At the rev-vdW-DF2 level, a two-dimensional structure of MnGeCl6 in #146 (1 monolayer) shows a valence band maximum below the vacuum level of 6.42 eV.
At the DFT-r2SCAN level, the (100) surface of PtPdGeSi in Pmn21 (3.6 Å film) shows a N(E) within ~0.2 eV of EF of 0.529 states/eV per atom.
At the DFT-PBEsol level, a (010)-oriented ordered Cd0.5Zn0.5S0.5Se0.5 surface in #26 (14.1 Å thick film) shows an electron affinity (EA) of 4.28 eV.
At the DFT-PBE level, a neutral Mg vacancy in rutile MgF2 in P42/mnm (under +1.5% of biaxial strain in the (001) plane, 24-atom cell) shows a calculated largest gap near EF of 7.103 eV and a calculated HOMO-LUMO gap of 0.000 eV. Experimentally, undoped MgF2 (P42/mnm) has a band gap of 12.2 eV.
At the DFT-PBE level, Ta_Nb in ScNbIr6B in #216 (1 out of 4) shows an a of 8.039 angstrom, a ⟨dNN⟩ (dopant site, 12-fold coordination) of 2.841 angstrom and a lattice volume change on a per-atom basis of -0.005 %.
At the r2SCAN+D3(BJ) level, PI3 in R-3 shows a compression modulus of 8 GPa.
According to DFT-PBE, neutral V_Al (site 3 of 5) in ordered AlP0.8As0.2 in #160 (supercell size: 70 atoms) has a net spin magnetic moment per cell of 2.992 Bohr magnetons and a maximum spin magnetic moment on a single atom of 0.264 Bohr magnetons.
At the DFT-PBE level, ordered Ba0.5Sr0.5Zr0.5Ti0.5O3 in #216 shows a θD from elastic constants of 563.8 K.